missing O atom near the interface of SiO2 with 4H-SiC(1-100), a-SiO2 side, 0.3 Å from interface 2, site with 2 Si nearest neighbors by HSE06 hybrid DFT (remark: one site in one model; a metastable level; this method missed its lab check; includes rebonding) -> vertical +2 → +1 trap level referenced to the VBM of 4H-SiC 1.95 eV, reorganisation energy released in charge state +1 after vertical charge transition from +2 1.63 eV, configuration-coordinate difference ΔQ between the +2 and +1 charge states 8.4 amu^½ Å